{"compound": "TiGeSi", "space_group": "Fdd2", "system": "-1.6% biaxial strain in the (001) plane", "method": "DFT (PBE)", "average volume per atom [Å^3/atom]": 15}
{"compound": "GaAlAsP", "space_group": "Cm", "method": "DFT (r2SCAN)", "average volume per atom [Å^3/atom]": 22}
{"compound": "La2GeSiO7", "space_group": "Cm", "method": "SevenNet-0+D3(BJ) (machine-learned potential)", "formation energy from the elements [eV atom⁻¹]": -3.0}
{"compound": "4H-germanium", "space_group": "P63/mmc", "system": "+1% biaxial strain in the (0001) plane", "method": "GFN1-xTB (tight binding)", "strain energy Es [meV atom⁻¹]": 2.120, "average in-plane stress (tensile positive) [GPa]": 1.356}